We ran vdW-DF on the (11-20) surface of ScAgSn [P-6m2] (7.0 Å film) (remark: doubtful: it includes the strain energy of another functional's geometry) and found that its surface energy γ is 0.91 J m-2.
We ran HSE on the (110) face of SrCd₂ [Imma, no. 74] (8.5-Å-thick slab) and found that its DOS near EF (about ±0.2 eV) is 0.582 states/eV per atom.